Simulation summary

tetragonal Ge$_{3}$N$_{4}$ (space group I4$_{1}$/amd), cobalt on the germanium site (4-fold site), site fraction 1/12 by DFT (r2SCAN) → energy of substitution 2.81 eV
monoclinic Ga$_{3}$P$_{2}$As (space group C2/m), tellurium on the arsenic site, site fraction 1/6 by hybrid DFT (HSE06) → calculated max. energy gap near E$_{F}$ 0.936 eV, calculated electronic gap between occupied and empty levels 0.000 eV
triclinic Sr$_{2}$B$_{2}$S$_{5}$ (space group P1) by sX-LDA → calculated max. energy gap near E$_{F}$ 3.309 eV, calculated electronic gap between occupied and empty levels 3.309 eV
InAl4As2Sb3 (space group Cm) by hybrid DFT (HSE06) → calculated band gap 0.33 eV
TiMnRhGe, (110)-oriented film, ≈13 Å thick, Ge → Pb substitution at the outermost Ge sites by GAM → magnetic moment per atom 0.26 Bohr magnetons per atom
Cd2HgZn2Te5 (space group Cm), neutral Cd vacancy (site 2 of 2), 30-atom cell, from the pure elements by LAK (remark: doubtful: it includes the strain energy of another functional's geometry) → formation enthalpy 2.06 eV
tetragonal Sc$_{2}$Cu$_{2}$In(100) surface (space group P4/mbm), 14.3 Å thin film by AM05 (remark: doubtful: it includes the strain energy of another functional's geometry) → surface formation energy 1.73 J/m^2
tetragonal CdZn$_{4}$S$_{4}$Se (space group I-4m2) by hybrid DFT (HSE06) → calculated minimum direct band gap 2.652 eV